Task: estimate the r2SCAN on r2SCAN+rVV10 geometries result for reacted GeF4 (split into F3GeHO (with OH from the slab, with no bond to the surface) and F (on Si)) on (101)-oriented α-cristobalite SiO₂ with a single-silanol surface concentration of 4.9 × 10¹⁴ cm⁻² (coverage 0.61 per nm²) (remark: other products may be lower).
Answer: ΔE_vac (adsorbate-covered minus adsorbate-free surface) 0.40 eV